Computed values

When vacancy-mediated migration of Pt in TiAlN2 (space group I4_1/amd) (ordered alloy, substitutional on the N site, paired with a N vacancy) is calculated with r2SCAN meta-GGA, the net Bader charge of the Pt atom in the transition state is -1.64 e, the transition-state platinum magnetic moment is 0.0 μB, the V_rel (saddle point) is 21.1 Å3, the closest Pt-Al contact in the saddle-point configuration is 2.28 Å, the closest Pt-Ti contact in the saddle-point configuration is 2.35 Å and the closest Pt-N contact in the saddle-point configuration is 2.65 Å.